## ZnF₂ (110) surface, reaction Zn* + 2 F* + NMe3(g) → Zn vacancy + ZnF2(NMe3)(g) at a top Zn atom (originally bonded to 5 F), cell area 1.65 nm²
rev-vdW-DF2//r2SCAN+rVV10 results
remark: not checked against measurements
overall reaction energy per atom removed: 2.14 eV

## fluorinated monoclinic HfO₂(-111) surface at a F coverage of 18.3 nm⁻², reaction Hf* + 4 F* + 3 Hacac(g) → Hf vacancy + HfF(acac)3(g) + 3 HF(g) at a top Hf atom (originally bonded to 6 F; already out on the surface, 6.3 Å from its lattice site), restructured surface, 1.31 nm² supercell
rev-vdW-DF2//r2SCAN+rVV10 results
remark: r2SCAN+rVV10 missed its lab check on which materials etch; the surface has many rebuilt forms, and lower ones may exist; the surface is metastable, as it has a lower form
overall reaction energy per atom removed: 2.03 eV

## fluorinated rutile SnO₂ (110) facet with 9.3 × 10¹⁴ F atoms/cm², reaction Sn* + 4 F* + 4 SiBr4(g) → Sn vacancy + SnBr4(g) + 4 SiFBr3(g) at a top Sn atom (originally bonded to 5 O and 1 F), cell area 1.29 nm²
ωB97M-V//r2SCAN+rVV10 results
remark: r2SCAN+rVV10 missed its lab check on which materials etch; sensitive to the slab's thickness
overall reaction energy per atom removed: 1.60 eV

## CuCl (110) surface, reaction Cu* + Cl* + C2H6(g) → Cu vacancy + Cu(C2H5)(g) + HCl(g) at a top Cu atom (originally bonded to 3 Cl), cell area 1.60 nm²
rev-vdW-DF2//r2SCAN+rVV10 results
remark: r2SCAN+rVV10 missed its lab check on which materials etch; the whole slab distorted, so it may not be the real surface
overall reaction energy per atom removed: 3.81 eV

## CoCl₂(10-14) with one added CoCl₂ unit, reaction Co* + 2 Cl* + 2 NMe3(g) → CoCl2(NMe3)2(g) at the added Co atom (originally bonded to 4 Cl), cell area 1.49 nm²
rev-vdW-DF2//r2SCAN+rVV10 results
remark: not checked against measurements
overall reaction energy per atom removed: -1.13 eV

## GaF₃ bulk in R-3c, etch reaction GaF3(s) + N2H4(g) → GaF3(N2H4)(g)
ωB97M-V//r2SCAN+rVV10 results
remark: only r2SCAN+rVV10 has a lab check's verdict
overall reaction energy per atom removed: 1.05 eV

## amorphous HfOF₂, reaction Hf* + 4 F* + 2 CO(g) → Hf vacancy + HfF4(CO)2(g) at a top Hf atom (originally bonded to 6 F), cell area 1.39 nm²
r2SCAN+rVV10 results
remark: not checked against measurements; one site of one small amorphous model
overall reaction energy per atom removed: 2.29 eV

## bare bixbyite Y2O3(111), reaction Y* + 3 HCl(g) + 2 PMe3(g) → Y vacancy holding 3 H + YCl3(PMe3)2(g) at a top Y atom (originally bonded to 5 O), 1.94 nm² cell
r2SCAN+rVV10 results
remark: not checked against measurements
overall reaction energy per atom removed: -2.81 eV

## β-ZrF₄(100) + 1 ZrF₄ unit, reaction Zr* + 4 F* + 2 HI(g) → ZrF2I2(g) + 2 HF(g) at the added Zr atom (originally bonded to 6 F), cell area 1.54 nm²
HSE06-D3(BJ)//r2SCAN+rVV10 results
remark: r2SCAN+rVV10 missed its lab check on which materials etch
overall reaction energy per atom removed: 2.08 eV

## 5-fold site of α-AlF₃(01-12), reaction Al* + 3 F* + 2 CH3COOH(g) → Al vacancy + AlF(CH3COO)2(g) + 2 HF(g) at a top Al atom (originally bonded to 5 F), cell area 1.92 nm²
r2SCAN+rVV10 results
remark: this method missed its lab check on which materials etch
overall reaction energy per atom removed: 5.25 eV

## bulk SrF2 in Fm-3m, etch reaction SrF2(s) + NH3(g) → SrF(NH2)(g) + HF(g)
r2SCAN+rVV10 results
overall reaction energy per atom removed: 6.32 eV

## α-PdCl₂ (110), reaction Pd* + 2 Cl* + C2H6(g) → Pd vacancy + PdCl(C2H5)(g) + HCl(g) at a top Pd atom (originally bonded to 4 Cl), cell area 1.55 nm²
rev-vdW-DF2//r2SCAN+rVV10 results
remark: r2SCAN+rVV10 missed its lab check on which materials etch
overall reaction energy per atom removed: 4.51 eV

## β-ZrF₄ (-111) facet, reaction Zr* + 4 F* + 4 HCOOH(g) → Zr vacancy + Zr(HCOO)4(g) + 4 HF(g) at a top Zr atom (originally bonded to 6 F), cell area 1.80 nm²
rev-vdW-DF2//r2SCAN+rVV10 results
remark: r2SCAN+rVV10 missed its lab check on which materials etch
overall reaction energy per atom removed: 3.06 eV

## BaF₂ (111) surface, reaction Ba* + 2 F* + 2 SiCl4(g) → Ba vacancy + BaCl2(g) + 2 SiFCl3(g) at a top Ba atom (originally bonded to 7 F), cell area 1.48 nm²
rev-vdW-DF2//r2SCAN+rVV10 results
remark: r2SCAN+rVV10 missed its lab check on which materials etch
overall reaction energy per atom removed: 4.23 eV

## CuCl2(001), reaction Cu* + 2 Cl* + dmpe(g) → Cu vacancy + CuCl2(dmpe)(g) (dmpe = 1,2-bis(dimethylphosphino)ethane) at a top Cu atom (originally bonded to 4 Cl), 1.67 nm² cell
r2SCAN+rVV10 results
remark: not checked against measurements; a lower magnetic state may exist
overall reaction energy per atom removed: 1.21 eV

## LaCl₃ bulk in P63/m, etch reaction LaCl3(s) + iPrOH(g) → LaCl2(OiPr)(g) + HCl(g)
r2SCAN+rVV10 results
overall reaction energy per atom removed: 3.91 eV